As1 C2 Hf2 P1 Ta2 in Pm, no. 6 by HSE06, intrinsic part, bands filled at 300 K (remark: two meshes differ by 77) -> HSE06 intrinsic SHC for a spin current polarized along its flow direction 112 ħ/e S/cm